Simulation summary

gas-phase CH3CH2I activation by RhCl3 through oxidative addition to yield Rh(C2H5)Cl3I | PBE0-D3(BJ)//ωB97X-D3(BJ) (remark: the same calculation in ωB97M-V missed its lab check on activation energies; a ground state's spin is unsure; backside and radical paths weren't searched) | activation enthalpy ΔH‡ at 298 K for the singlet pathway from isolated reactants 10.1 kJ mol⁻¹
gas-phase reaction ReF6 + HI → ReF5I + HF | PW6B95-D3(BJ)//ωB97X-D3(BJ) (remark: the same calculation in ωB97M-V missed its lab check on activation energies; strong spin-orbit coupling is left out) | ΔH‡ (298 K, doublet path, vs. separated reactants) 104.2 kJ mol⁻¹
the gas-phase abstraction Ta(CH3)3Cl2 + O → Ta(CH2)(CH3)2Cl2 + OH | CCSD(T)//ωB97X-D3(BJ) (remark: the same calculation in ωB97M-V missed its lab check on activation energies; the saddle lies below the separated products; its basis overbinds saddles with such heavy atoms, so the barrier is probably too low) | H(TS) − H(separated reactants) at 298 K on the triplet (S = 1) surface -137.4 kJ mol⁻¹
gas-phase reaction W(CH3)5(OH) + H2O → W(CH3)4(OH)2 + CH4 | r²SCAN-D4//ωB97X-D3(BJ) (remark: the same calculation in ωB97M-V missed its lab check on activation energies) | activation enthalpy ΔH‡ at 298 K for the singlet pathway from isolated reactants 26.0 kJ mol⁻¹
gas-phase H2S activation by RhCl(PF3) through oxidative addition to yield RhH(SH)Cl(PF3) | PW6B95-D3(BJ)//ωB97X-D3(BJ) (remark: the same calculation in ωB97M-V missed its lab check on activation energies) | H(TS) − H(separated reactants) at 298 K on the triplet (S = 1) surface 11.2 kJ mol⁻¹
gas-phase protolysis Ir(acac)(cod) + (CH3)2NNH2 → Ir(CH3N(CH3)NH)(cod) + Hacac, Hacac: acetylacetone (enol), acac: acetylacetonate, cod: 1,5-cyclooctadiene | ωB97M-V//ωB97X-D3(BJ) (remark: this method missed its lab check on activation energies; the saddle lies below the separated products) | activation enthalpy ΔH‡ at 298 K for the singlet pathway from isolated reactants 67.8 kJ mol⁻¹
gas-phase reaction CoCp2 + SiCl(OSiH3)3 → CoCpCl + Si(OSiH3)3(cyclo[CHCHCHCHCH]), second reactant: a molecular model of a chloride; surface modeled: silica | r²SCAN-D4//ωB97X-D3(BJ) (remark: not checked against measurements) | transition-state enthalpy relative to the free reactants at 298 K for the quartet pathway 159.6 kJ mol⁻¹
gas-phase abstraction Ru(cymene)(chd) + CH3 → Ru(cyclo[CH2CHCHCHCHCH])(cymene) + CH4, chd: 1,3-cyclohexadiene, cymene: p-cymene | ωB97M-V//ωB97X-D3(BJ) (remark: this method missed its lab check on activation energies) | ΔH‡ (298 K, doublet path, vs. separated reactants) 31.8 kJ mol⁻¹
gas-phase reaction WO(OH)F3 + H2O → WO(OH)2F2 + HF | PBE0-D3(BJ)//ωB97X-D3(BJ) (remark: the same calculation in ωB97M-V missed its lab check on activation energies; the saddle lies below the separated products) | activation enthalpy ΔH‡ at 298 K for the singlet pathway from isolated reactants -0.2 kJ mol⁻¹
the gas-phase protolysis SiCl4 + PH3 → PH2SiCl3 + HCl | r²SCAN-D4//ωB97X-D3(BJ) (remark: the same calculation in ωB97M-V missed its lab check on activation energies) | activation enthalpy ΔH‡ at 298 K for the singlet pathway from isolated reactants 155.1 kJ mol⁻¹
gas-phase abstraction Rh(EtCp)(cod) + OH → Rh(cyclo[CH2CH2CHCHCH2CHCHCH])(EtCp) + H2O, cod: 1,5-cyclooctadiene | PW6B95-D3(BJ)//ωB97X-D3(BJ) (remark: the same calculation in ωB97M-V missed its lab check on activation energies) | ΔH‡ (298 K, doublet path, vs. separated reactants) -10.2 kJ mol⁻¹
gas-phase reaction HfFI3 + HI → HfI4 + HF | PBE0-D3(BJ)//ωB97X-D3(BJ) (remark: the same calculation in ωB97M-V missed its lab check on activation energies) | activation enthalpy ΔH‡ at 298 K for the singlet pathway from isolated reactants 33.2 kJ mol⁻¹
gas-phase addition pathway from WOCl4 + HCOOH to W(HCOO)(OH)Cl4 | PBE0-D3(BJ)//ωB97X-D3(BJ) (remark: not checked against measurements) | activation enthalpy ΔH‡ at 298 K for the singlet pathway from isolated reactants 44.2 kJ mol⁻¹
the gas-phase protolysis TiCp(OH)2Cl + H2O → TiCp(OH)3 + HCl | ωB97M-V//ωB97X-D3(BJ) (remark: this method missed its lab check on activation energies; the saddle lies below the separated products) | activation enthalpy ΔH‡ at 298 K for the singlet pathway from isolated reactants 21.5 kJ mol⁻¹
gas-phase CH3CH2I activation by IrH(CO)3 through oxidative addition to yield IrH(C2H5)I(CO)3 | r²SCAN-D4//ωB97X-D3(BJ) (remark: the same calculation in ωB97M-V missed its lab check on activation energies; backside and radical paths weren't searched) | activation enthalpy ΔH‡ at 298 K for the singlet pathway from isolated reactants 86.1 kJ mol⁻¹
metathesis reaction SnCl4 + SiH(CH3)3 → SnHCl3 + SiCl(CH3)3 in the gas phase | r²SCAN-D4//ωB97X-D3(BJ) (remark: not checked against measurements) | activation enthalpy ΔH‡ at 298 K for the singlet pathway from isolated reactants 97.8 kJ mol⁻¹